First-principles data

W2RhPt6 (space group C2/m) by r2SCAN -> ε2 at 0.5 eV excluding the intraband (Drude) term 138, ε2 at 0.75 eV excluding the intraband (Drude) term 86, ε2 at 1 eV excluding the intraband (Drude) term 62, ε2 at 1.25 eV excluding the intraband (Drude) term 49, ε2 at 1.5 eV excluding the intraband (Drude) term 41, ε2 at 2 eV excluding the intraband (Drude) term 32
Al1 V5 W2 (space group I4/mmm, No. 139) by r2SCAN -> ε2 at 0.5 eV excluding the intraband (Drude) term 64, ε2 at 0.75 eV excluding the intraband (Drude) term 58, ε2 at 1 eV excluding the intraband (Drude) term 62, ε2 at 1.25 eV excluding the intraband (Drude) term 43, ε2 at 1.5 eV excluding the intraband (Drude) term 33, ε2 at 2 eV excluding the intraband (Drude) term 21
Hf2 Ir3 Mg2 (space group R-3m, No. 166) by r2SCAN -> ε2 at 0.5 eV excluding the intraband (Drude) term 59, ε2 at 0.75 eV excluding the intraband (Drude) term 43, ε2 at 1 eV excluding the intraband (Drude) term 41, ε2 at 1.25 eV excluding the intraband (Drude) term 27, ε2 at 1.5 eV excluding the intraband (Drude) term 19, ε2 at 2 eV excluding the intraband (Drude) term 16
Au1 Ba2 Pd4 Sn3 (space group P-4m2, No. 115) by r2SCAN -> ε2 at 3 eV excluding the intraband (Drude) term 7.3, ε2 at 5 eV excluding the intraband (Drude) term 5.7
B1 Ge3 Ta5 (space group P6₃/mcm, No. 193) by r2SCAN -> ε2 at 3 eV excluding the intraband (Drude) term 16, ε2 at 5 eV excluding the intraband (Drude) term 12
Ni2 Zn3 Zr2 (space group C2/m, No. 12) by r2SCAN -> ε2 at 0.5 eV excluding the intraband (Drude) term 78, ε2 at 0.75 eV excluding the intraband (Drude) term 57, ε2 at 1 eV excluding the intraband (Drude) term 44, ε2 at 1.25 eV excluding the intraband (Drude) term 37, ε2 at 1.5 eV excluding the intraband (Drude) term 31, ε2 at 2 eV excluding the intraband (Drude) term 19
Rh2 Sc1 Y1 (space group P4/mmm, No. 123) by r2SCAN -> ε2 at 0.5 eV excluding the intraband (Drude) term 82, ε2 at 0.75 eV excluding the intraband (Drude) term 44, ε2 at 1 eV excluding the intraband (Drude) term 34, ε2 at 1.25 eV excluding the intraband (Drude) term 20, ε2 at 1.5 eV excluding the intraband (Drude) term 15, ε2 at 2 eV excluding the intraband (Drude) term 9.1
Ag1 Cu3 (space group P2₁/m, No. 11) by r2SCAN -> ε2 at 3 eV excluding the intraband (Drude) term 6.3, ε2 at 5 eV excluding the intraband (Drude) term 5.1
Zn3GaO4 (space group I-42m) by r2SCAN -> ε2 at 0.5 eV excluding the intraband (Drude) term 0.33, ε2 at 0.75 eV excluding the intraband (Drude) term 0.09, ε2 at 1 eV excluding the intraband (Drude) term 0.04, ε2 at 1.25 eV excluding the intraband (Drude) term 0.06, ε2 at 1.5 eV excluding the intraband (Drude) term 0.08, ε2 at 2 eV excluding the intraband (Drude) term 0.05
Ir5 Sc3 Si2 (space group P4/mbm, No. 127) by r2SCAN -> ε2 at 0.5 eV excluding the intraband (Drude) term 41, ε2 at 0.75 eV excluding the intraband (Drude) term 16, ε2 at 1 eV excluding the intraband (Drude) term 11, ε2 at 1.25 eV excluding the intraband (Drude) term 9.9, ε2 at 1.5 eV excluding the intraband (Drude) term 16, ε2 at 2 eV excluding the intraband (Drude) term 15
Cu6 Mg1 Zn6 (space group Immm, No. 71) by r2SCAN -> ε2 at 3 eV excluding the intraband (Drude) term 8.2, ε2 at 5 eV excluding the intraband (Drude) term 4.3
Au4 Bi1 Ge1 (space group F-43m, No. 216) by r2SCAN -> ε2 at 0.5 eV excluding the intraband (Drude) term 31, ε2 at 0.75 eV excluding the intraband (Drude) term 44, ε2 at 1 eV excluding the intraband (Drude) term 49, ε2 at 1.25 eV excluding the intraband (Drude) term 40, ε2 at 1.5 eV excluding the intraband (Drude) term 31, ε2 at 2 eV excluding the intraband (Drude) term 21
Al1 Mo1 Ti1 V1 (space group F-43m, No. 216) by r2SCAN -> ε2 at 3 eV excluding the intraband (Drude) term 25, ε2 at 5 eV excluding the intraband (Drude) term 10
Zn2In3Ga7 (space group P2/m) by r2SCAN -> ε2 at 0.5 eV excluding the intraband (Drude) term 203, ε2 at 0.75 eV excluding the intraband (Drude) term 119, ε2 at 1 eV excluding the intraband (Drude) term 82, ε2 at 1.25 eV excluding the intraband (Drude) term 54, ε2 at 1.5 eV excluding the intraband (Drude) term 40, ε2 at 2 eV excluding the intraband (Drude) term 25
Ga1 Hf1 Zn2 (space group P4/mmm, No. 123) by r2SCAN -> ε2 at 0.5 eV excluding the intraband (Drude) term 17, ε2 at 0.75 eV excluding the intraband (Drude) term 18, ε2 at 1 eV excluding the intraband (Drude) term 18, ε2 at 1.25 eV excluding the intraband (Drude) term 18, ε2 at 1.5 eV excluding the intraband (Drude) term 16, ε2 at 2 eV excluding the intraband (Drude) term 16
As1 Cu1 Sn1 (space group P3m1, No. 156) by r2SCAN -> ε2 at 3 eV excluding the intraband (Drude) term 21, ε2 at 5 eV excluding the intraband (Drude) term 6.4
Cu1 La2 Rh4 Sb3 (space group P-4m2, No. 115) by r2SCAN -> ε2 at 0.5 eV excluding the intraband (Drude) term 41, ε2 at 0.75 eV excluding the intraband (Drude) term 44, ε2 at 1 eV excluding the intraband (Drude) term 35, ε2 at 1.25 eV excluding the intraband (Drude) term 24, ε2 at 1.5 eV excluding the intraband (Drude) term 20, ε2 at 2 eV excluding the intraband (Drude) term 15
Ba1 Ca1 Pd1 (space group P2₁/m, No. 11) by r2SCAN -> ε2 at 3 eV excluding the intraband (Drude) term 6.5, ε2 at 5 eV excluding the intraband (Drude) term 2.8
In3 Sr4 Zn1 (space group P4/mmm, No. 123) by r2SCAN -> ε2 at 3 eV excluding the intraband (Drude) term 5.2, ε2 at 5 eV excluding the intraband (Drude) term 4.3
C1 Pt1 Ti3 (space group Imma, No. 74) by r2SCAN -> ε2 at 0.5 eV excluding the intraband (Drude) term 38, ε2 at 0.75 eV excluding the intraband (Drude) term 34, ε2 at 1 eV excluding the intraband (Drude) term 32, ε2 at 1.25 eV excluding the intraband (Drude) term 31, ε2 at 1.5 eV excluding the intraband (Drude) term 23, ε2 at 2 eV excluding the intraband (Drude) term 17
Co1 Rh1 Y2 (space group P4/mmm, No. 123) by r2SCAN -> ε2 at 0.5 eV excluding the intraband (Drude) term 46, ε2 at 0.75 eV excluding the intraband (Drude) term 55, ε2 at 1 eV excluding the intraband (Drude) term 48, ε2 at 1.25 eV excluding the intraband (Drude) term 38, ε2 at 1.5 eV excluding the intraband (Drude) term 29, ε2 at 2 eV excluding the intraband (Drude) term 19
LiRhZnSn (space group F-43m) by r2SCAN -> ε2 at 3 eV excluding the intraband (Drude) term 11, ε2 at 5 eV excluding the intraband (Drude) term 7.0
Al1 Sr8 (space group I4/mmm, No. 139) by r2SCAN -> ε2 at 3 eV excluding the intraband (Drude) term 3.5, ε2 at 5 eV excluding the intraband (Drude) term 1.5
B6 Nb5 (space group Cmmm, No. 65) by r2SCAN -> ε2 at 0.5 eV excluding the intraband (Drude) term 75, ε2 at 0.75 eV excluding the intraband (Drude) term 45, ε2 at 1 eV excluding the intraband (Drude) term 32, ε2 at 1.25 eV excluding the intraband (Drude) term 28, ε2 at 1.5 eV excluding the intraband (Drude) term 24, ε2 at 2 eV excluding the intraband (Drude) term 19